Crystal & Symmetry & Case & Functional & Remark & Result & measured \\
\hline
monoclinic HfO$_2$ & - & $\mathrm{Si_{O}}$ defect, 4e site, 3 Hf + 1 O neighbors, mean distance 2.19 Å & DD-RSH-CAM & an unsure finite-size correction & (6+/4+) thermodynamic transition level above the valence band edge 3.48 eV; (6+/4+) thermodynamic transition level below the conduction band edge 3.30 eV & - \\
N on O's site in amorphous In-Ga-Zn oxide (In:Ga:Zn = 4:2:3) & - & at an O site originally bonded to Ga at 1.80 Å, Zn at 1.89 Å, In at 2.14 Å & r2SCAN & a learned potential made the glass; not checked against measurements, and a related check on crystals missed; one site in one model & (+/-) thermodynamic transition level above the valence band edge 0.49 eV & - \\
m-ZrO$_2$ & - & $\mathrm{H_{i}}$–$\mathrm{N_{O}}$ complex, minimum-energy configuration at every charge state & r2SCAN & not checked against measurements & (2+/0) thermodynamic transition level above the valence band edge 0.93 eV; pressure derivative of the (+2/0) level position above the valence-band maximum -8 meV/GPa; d[E$_C$ − ε(+2/0)]/dP 8 meV/GPa & - \\
interstitially incorporated Ir in amorphous Si$_3$N$_4$ & - & averaged over cells with only the lowest-energy site of each counted & DD-PBE0 on r2SCAN geometries & not checked against measurements; a learned potential made the glass; the guest binds to a flaw of the glass in some cells; charge or spin leaves the guest in some cells; an electronic state is unsure & (3+/2+) thermodynamic transition level above the valence band edge 1.04 eV & - \\
a vacancy of W in free-standing monolayer WS2 (2H) under 4% biaxial tension & - & - & r2SCAN+rVV10 & such values missed their lab check & (0/-) thermodynamic transition level above the valence band edge 0.60 eV; (0/-) thermodynamic transition level below the conduction band edge 0.42 eV; vacuum-aligned ε(0/-1) -5.09 eV; (-/2-) thermodynamic transition level above the valence band edge 1.48 eV; (-/2-) thermodynamic transition level below the conduction band edge -0.46 eV; vacuum-aligned ε(-1/-2) -4.21 eV & - \\
rutile SnO$_2$ & - & $\mathrm{Ar_{i}}$ defect & HSE06 & the carriers may be the host's own; a lower state may be missing; the host's gap may be too narrow; this method missed its lab check & (2+/0) thermodynamic transition level above the valence band edge 1.39 eV; (2+/0) thermodynamic transition level below the conduction band edge 1.47 eV & - \\
zinc-blende InP & - & $\mathrm{Cu_{In}}$ defect, minimum-energy configuration at every charge state & HSE06 & - & (0/-) thermodynamic transition level above the valence band edge 0.20 eV; pressure derivative of the (0/-1) level position above the valence-band maximum -1 meV/GPa; d[E$_C$ − ε(0/-1)]/dP 90 meV/GPa & InP (F-43m): defect level above the valence band 0.06 eV (for Cu, acceptor) \\
4H-SiC & P6$_3$mc, No. 186 & $\mathrm{Ir_{i}}$ defect, minimum-energy configuration at every charge state & DD-r2SCAN & not checked against measurements & (+/0) thermodynamic transition level above the valence band edge 1.90 eV; pressure derivative of the (+1/0) level position above the valence-band maximum 2 meV/GPa; d[E$_C$ − ε(+1/0)]/dP 1 meV/GPa & - \\
rhombohedral InSe & - & $\mathrm{C_{i}}$ defect & r2SCAN+rVV10 with HSE06 band edges & a lower state may be missing; a charge may not be stable & (+/0) thermodynamic transition level above the valence band edge 0.09 eV; (+/0) thermodynamic transition level below the conduction band edge 1.07 eV & - \\
wurtzite GaN & - & $\mathrm{Mo_{i}}$ defect, total spin moment of 2 μB in the +4 charge state and 3 μB in the +3 charge state, with a metastable structure in the +4 charge state & HSE06 & - & (4+/3+) thermodynamic transition level above the valence band edge 0.36 eV; (4+/3+) thermodynamic transition level below the conduction band edge 2.85 eV & - \\
monoclinic Ga$_2$O$_3$ & - & $\mathrm{C_{i}}$ defect, spin state with total moment 1 μB for defect charge -1 and 0 μB for defect charge -2 & DD-r2SCAN & - & (-/2-) thermodynamic transition level above the valence band edge 4.54 eV; (-/2-) thermodynamic transition level below the conduction band edge 1.00 eV & - \\
ordered Hf$_{0.5}$Zr$_{0.5}$O$_2$ & Cmmm, No. 65 & $\mathrm{In_{Zr}}$ defect & HSE06 & a lower state may be missing; a charge may not be stable; the carriers may be the host's own; the host's gap may be too narrow; not checked against measurements & (+/0) thermodynamic transition level above the valence band edge 0.21 eV; (+/0) thermodynamic transition level below the conduction band edge 5.11 eV & - \\